{"formula": "MgMnRh2", "sg": "Fm-3m", "case": "in the MgTaRh2 lattice", "xc": "PBEsol", "DOS near EF (about ±0.2 eV) [states/eV per atom]": 1.080, "mean magnitude of the group velocity on the Fermi surface [10⁵ m/s]": 2.523, "spin polarisation in the vicinity of the Fermi level [%]": 57.10, "polycrystalline shear modulus in the Voigt-Reuss-Hill approximation [GPa]": 50.77, "E_VRH [GPa]": 130.6, "elastic constant C11 [GPa]": 139.5}
{"formula": "orthorhombic MnAl6", "case": "shear strain of +3.6% between the [001] and [100] directions", "xc": "HISS", "theoretical electronic band gap [eV]": 0.00, "experiment": "unstrained MnAl6 (Cmcm): band gap 0 eV (metallic, no gap)"}
{"formula": "Nb2MoReSe8", "sg": "P3m1", "case": "in the Nb2MoReS8 lattice", "xc": "rVV10", "DOS near EF (about ±0.4 eV) [states/eV per atom]": 0.572, "spin polarisation in the vicinity of the Fermi level [%]": 5.10, "maximum site-projected spin moment [μ_B]": 0.265}
{"formula": "Lu4Sn3GeO14", "sg": "R-3m", "xc": "PBEsol", "theoretical electronic band gap [eV]": 2.75}
{"formula": "Cu2HgSiSe2Te2", "sg": "Aem2", "xc": "PBEsol", "average volume per atom [A^3/atom]": 24.8}
{"formula": "TaNi2Al3", "sg": "P4/mmm", "xc": "PET-OMat-S (machine-learned potential)", "polycrystalline shear modulus in the Voigt-Reuss-Hill approximation [GPa]": 75.19, "E_VRH [GPa]": 194.8, "elastic constant C11 [GPa]": 245.2, "elastic constant C12 [GPa]": 95.45, "elastic constant C13 [GPa]": 138.9, "elastic constant C33 [GPa]": 192.7}
{"formula": "WPdNi6", "sg": "P4/mmm", "xc": "r2SCAN-L", "DOS near EF (about ±0.2 eV) [states/eV per atom]": 0.808}
{"formula": "VNi2Se6", "sg": "C2/m", "xc": "r2SCAN+rVV10", "average distance from the Se site to its 3 nearest neighbors [Å]": 2.419}
{"formula": "Ta2TiVC3", "sg": "Cm", "xc": "r2SCAN", "average volume per atom [A^3/atom]": 11.7}
{"formula": "TiIn3C3", "sg": "P63/mmc", "case": "in the ScIn3C3 lattice", "xc": "PET-OMat-S (machine-learned potential)", "elastic constant C44 [GPa]": 43.72, "Poisson's ratio (Voigt–Reuss–Hill average)": 0.376, "speed of sound (longitudinal, polycrystalline) [km s⁻¹]": 4.307, "transverse wave speed cT in a polycrystalline solid [km s⁻¹]": 1.922, "θD from elastic constants [K]": 257.5}
{"formula": "Zn6SSe2Te3", "sg": "Pmm2", "xc": "PET-OMAD-S (machine-learned potential)", "lowest Γ-point phonon frequency excluding acoustic modes (imaginary reported as negative) [cm^-1]": 40.07}
{"formula": "NiPtAl12", "sg": "P-1", "xc": "PBEsol", "lowest Γ-point phonon frequency excluding acoustic modes (imaginary reported as negative) [cm^-1]": 39.90}
{"formula": "Ga2BPAs2", "sg": "Imm2", "xc": "PET-OMAD-S (machine-learned potential)", "average volume per atom [A^3/atom]": 18.3}
{"formula": "CsTlMnCl4Br2", "sg": "I-4m2", "xc": "PBEsol+SOC", "maximum site-projected spin moment [μ_B]": 2.911, "maximum magnitude of the site-projected orbital moment [μ_B]": 0.005}
{"formula": "Ag7Cu", "sg": "C2/m", "xc": "r2SCAN", "DOS near EF (about ±0.2 eV) [states/eV per atom]": 0.244}
{"formula": "IrPd2Ge4", "sg": "P-1", "xc": "PET-MAD-S 1.6 (machine-learned potential)", "E_f [eV/atom]": -0.29}